DFT results

According to r2SCAN+rVV10, the reaction N-H* + RuO4 → N-RuO3(OH)* on amorphous Si₃N₄ with 4.3×10¹⁴ cm⁻² NH₂ and 4.3×10¹⁴ cm⁻² NH (1.16 nm² cell) (remark: not checked against measurements; its edge-sharing tetrahedra may be unusually reactive; one patch of a glass that a learned potential made; the slab has a lower form) has an energy of the adsorbed products relative to the separated reactants of -0.33 eV.